DFT results

V₄Ti₂C₃P₃ (space group C2/c) / DFT-r2SCAN / formation energy per atom: -0.91 eV per atom
C₁₀H₈ClN₃O₂ (space group P-1) / r2SCAN+rVV10 / formation energy per atom: -0.09 eV per atom
Ba₆AsS₄ (space group Cmcm) / r2SCAN+rVV10 / formation energy per atom: -2.06 eV per atom
K₂FeAlB₂P₄O₁₈H₂ (space group P1) / r2SCAN+U / formation energy per atom: -2.48 eV per atom
C₈H₉F₈N₄NiSb (space group P4/nmm) / r2SCAN+rVV10 / formation energy per atom: -0.85 eV per atom
Sn₂AuAg₅ (space group Pbam) / DFT-r2SCAN / formation energy per atom: 0.02 eV per atom
MgPdCuAg (space group F-43m) / DFT-r2SCAN / formation energy per atom: -0.25 eV per atom
Ag₅Sr₂Li₅ (space group Pmmm) / DFT-r2SCAN / formation energy per atom: -0.19 eV per atom
Pt₃Bi₃O₁₁ (space group Pn-3) / DFT-r2SCAN / formation energy per atom: -0.99 eV per atom
Al₂Pd₅U (space group I4/mmm) / DFT-r2SCAN / formation energy per atom: -0.79 eV per atom
Zr2Pt2Zn3 (space group C2/m) / DFT-r2SCAN / formation energy per atom: -0.78 eV per atom
CoIr3 (space group Imm2) / DFT-r2SCAN / formation energy per atom: 0.00 eV per atom
CsTl3Cl4 (space group Cmmm) / r2SCAN+rVV10 / formation energy per atom: -1.45 eV per atom
Sn₄PtY (space group Cmcm) / DFT-r2SCAN / formation energy per atom: -0.46 eV per atom
Ga₄InAg₄ (space group P4₂/nmc) / DFT-r2SCAN / formation energy per atom: 0.04 eV per atom
Ni₁₆MgCa₂ (space group R3m) / DFT-r2SCAN / formation energy per atom: -0.06 eV per atom